Simulation summary

CoIr5 (Cmmm) was studied in r²SCAN, where its modulus of elasticity in shear equals 204 GPa and its modulus of elasticity equals 510 GPa. Within r²SCAN, BaB6 (Pm-3m) is found to have a modulus of elasticity in shear of 139 GPa and a modulus of elasticity of 319 GPa. Measurements on it find a Young's modulus of 385 GPa (298 K). BiSb3S6 (Pmc2_1) was studied in r²SCAN+rVV10, where its modulus of elasticity in shear equals 18 GPa and its modulus of elasticity equals 46 GPa. Within r²SCAN, AgPTe (Pnma) is found to have a modulus of elasticity in shear of 15 GPa and a modulus of elasticity of 41 GPa. CaBi2Se4 (R-3m) was studied in r²SCAN+rVV10, where its modulus of elasticity in shear equals 22 GPa and its modulus of elasticity equals 56 GPa. Within r²SCAN+rVV10, MnGe2I6 (P-31m) is found to have a modulus of elasticity in shear of 11 GPa and a modulus of elasticity of 26 GPa. Within r²SCAN, Y5Ni2Te2 (Cmcm) is found to have a modulus of elasticity in shear of 31 GPa and a modulus of elasticity of 80 GPa. CrB-type HfAl was studied in r²SCAN, where its modulus of elasticity in shear equals 81 GPa and its modulus of elasticity equals 201 GPa. Within r²SCAN, Ba2CuZn (Amm2) is found to have a modulus of elasticity in shear of 6 GPa and a modulus of elasticity of 16 GPa. Within GGA-PBEsol, V3AsN (Cmcm) is found to have a modulus of elasticity in shear of 82 GPa and a modulus of elasticity of 218 GPa. Y3Si5 (Fdd2) was studied in r²SCAN, where its modulus of elasticity in shear equals 61 GPa and its modulus of elasticity equals 149 GPa. thortveitite-type Mg2As2O7 was studied in r²SCAN, where its modulus of elasticity in shear equals 56 GPa and its modulus of elasticity equals 146 GPa.